r2SCAN predicts that a Li dopant on an Ag site in tetragonal InAgPt6 (space group P4/mmm) (1 in every 4 substituted) has a density of states within about 0.4 eV of the Fermi energy of 0.767 states/eV per atom.

WC predicts that the monoclinic Cu2Ba3Si4 (001) surface (space group C2/m) (8.7 Å thick) (remark: doubtful: it includes the strain energy of another functional's geometry) has a surface energy of 0.89 J/m².

PBEsol gives rhombohedral Ta2BaAs2O11 (space group R-3m) an isotropic shear modulus μ (Hill approximation) of 47.48 GPa, a Hill Young's modulus EH of 119.0 GPa, a c11 of 185.9 GPa and a c12 of 76.65 GPa.

PBEsol predicts that a Bi dopant on a Si site (site 2 of 2) in tetragonal Ru5TiSi4 (space group P4/mmm) (1 in every 16 substituted) has a substitutional energy of 4.29 eV.

HSE06 predicts that PbTe2 (space group Pa-3) has a computed min. direct gap of 1.151 eV.

HSE06 gives a neutral vacancy on the Ru sublattice in tetragonal Al2Ni2PtRu (space group P4mm) (24-site supercell, all Δμ = 0 relative to the elemental phases) (remark: doubtful: it includes the strain energy of another functional's geometry) a defect formation enthalpy ΔHf of 0.88 eV.

LDA predicts that the ilmenite-type ZnGeO3 (10-11) surface (16.5 Å thick) (remark: doubtful: it includes the strain energy of another functional's geometry) has a surface energy of 1.91 J/m².

AM05+U gives Mn substituting for Sn in Sn6SiO8 (space group F-43m) (8.33% Mn) a total spin magnetic moment of the cell of 5.002 Bohr magnetons and a maximum spin magnetic moment on a single atom of 4.581 Bohr magnetons.

r²SCAN+rVV10 predicts that trigonal TiSn2Se6 (space group P-31m) (remark: doubtful: it includes the strain energy of another functional's geometry) has a ΔEf of -0.65 eV atom⁻¹.

HSE06 gives a Mo dopant on a vanadium site in orthorhombic VCa2N3 (space group Cmc2_1) (1 in every 6 substituted) a lattice parameter along the a axis of 11.01 angstrom, a lattice parameter b of 6.410 angstrom, a c lattice constant of 5.150 angstrom, an average distance from the dopant site to its 4 nearest neighbors of 1.891 angstrom and a volumetric strain based on volume per atom of 1.085 %.

r²SCAN+D3(BJ) predicts that a two-dimensional structure of orthorhombic ZnTeMoO6 (space group P2_12_12) (2 monolayers) has an energy of cleavage of 0.55 J/m².

SevenNet-0+D3(BJ) (machine-learned potential) predicts that monoclinic ordered MgZnSi0.5Ge0.5O4 (space group Cm) has a ΔEf of -2.09 eV atom⁻¹.

PBEsol predicts that the orthorhombic Ni2Sc2Si (100) surface (space group Immm) (5.8 Å thick) has a work function of 4.04 eV.

TASK gives a Cl dopant on a F site in rhombohedral OsLiF6 (space group R-3) (dopant: Cl, 4.17%) a total spin magnetic moment of the cell of 12 Bohr magnetons and a maximum spin magnetic moment on a single atom of 2.453 Bohr magnetons.

PBEsol predicts that the (001) surface of SrV2O6 (space group C2/c) (5.6 Å film) has a computed energy band gap of 2.70 eV.

optB88-vdW gives a neutral vacancy on the C sublattice in monoclinic Sn2Si5C (space group Pm) (32-site supercell, all Δμ = 0 relative to the elemental phases) (remark: doubtful: it includes the strain energy of another functional's geometry) a defect formation enthalpy ΔHf of -4.15 eV.